DFT results

ZrP2O6F2, neutral missing F atom in a sheet, supercell size: 33 atoms by DFT-PBEsol (remark: doubtful) → VBM depth below vacuum 6.35 eV
FeMnAl2 (No. 123), neutral Al on the Mn site, supercell size: 32 atoms by PBEsol+DMFT → largest persistent d-electron local moment in the paramagnet 3.059 μB, largest instantaneous d-shell moment m_inst 3.294 μB
(100) SrIrGe3 surface (No. 107), 11.1 Å slab by DFT-PBEsol → surface energy 1.01 J m-2
Au2Ag7 (No. 162) by MACE-MPA-0 (machine-learned potential) → incompressibility 91 GPa
MnSbS2Cl (No. 62), Se atom occupying a S lattice site (5-fold site), 1 out of 16 by DFT (LDA) (remark: not the ground state) → cell spin magnetic moment 40 μB, maximum spin magnetic moment on a single atom 4.712 μB
Zn3TlInSe6 (No. 146) by AM05 (remark: doubtful: it includes the strain energy of another functional's geometry) → Zn3In2Se6–Zn3Tl2Se6 mixing energy (R3 endmembers as reference) 0.404 meV/atom
VMoMn4 (No. 216), Co atom occupying a Mn lattice site, 1 out of 16 by AM05 → near-Fermi-level density of states (DOS, window half-width ≈ 0.4 eV) 1.420 states/eV per atom
ordered Mg0.5Hg0.5Se (No. 33) by TM → calculated lowest direct band-gap energy E_dir 1.066 eV